Computed values

According to N12, CdCoF5 in Immm, No. 71 (magnetic moments reversed on every other (001) plane) has a mean atomic volume of 13.9 Å^3/atom.